[DFT-r2SCAN] La5Lu3O12 (Pm) (remark: doubtful: the cell and its end members may not have kept one structure): energy of mixing from La2O3 and Lu2O3 in the Pnma structure = 69.48 meV/atom